Calculated properties

HfO2 (space group Pnma), gap: HSE06, wavelength: 589, thickness: 500 | r²SCAN with independent particles and HSE06's gap | spread of the onset of absorption between polarisations 0.12 eV | absorption coefficient at 589 nm 0.00 per μm | limiting solar efficiency of a film 500 nm thick 0.0 % | electronic permittivity by independent particles 3.68 | Abbe number 46.3 [lab value: HfO2 (phase not stated): electronic permittivity 4 (refractive index squared)]
scheelite-type SrWO4 | r²SCAN | net moment 0.0 μB per atom
LuB4 (space group P4/mbm) | r²SCAN | density 7.43 g/cm³ | energy above competing phases -94 meV/atom | cohesive energy 6.42 eV/atom | states at Fermi level 0.09 per eV per atom [lab value: density 7.52 g/cm³ (tetragonal)]
SnGe (space group F-43m) | Meep, on r²SCAN | wire-grid extinction ratio at 193 nm 9.4 dB | wire-grid transmittance at 193 nm 28 %
Sr2La3C10 (space group I4/mmm) | r²SCAN | least plasma energy over polarisations 2.11 eV | ratio of the second-greatest to the greatest of the three principal plasma energies 1 | share of sunlight that a flat surface absorbs 43 % | transmittance of daylight through a film 10 nm thick 91 % | plasmonic quality −ε1/ε2 at 633 nm 1.36 | reflectance at 633 nm 56 %
ZnAlNOF6 (space group Imma) | HSE | computed band gap 2.4 eV
InAl3Sb4 (space group P-43m) | PBEsol, with HSE06's band energies | acoustic phonons' share of the holes' resistance, to the nearest 5% 25 % | momentum relaxation time of holes 96 fs | hole mobility from full matrix elements, along the best axis 420 cm²/(V s) | size of the Seebeck coefficient with 10¹⁸ holes per cm³, by that model 390 μV/K | holes' density-of-states mass on HSE06's bands 0.63 mₑ | weighted hole mobility 210 cm²/(V s)
CoNi3Si8 (space group Cmmm) | r²SCAN | energy of formation -0.4 eV per atom